Computed values

| Crystal | Space group | Functional | Formation energy from the elements [eV atom⁻¹] |
|---|---|---|---|
| silver tantalate (AgTaO3) | R-3c | MACE-MPA-0 (machine-learned potential) | -2.15 |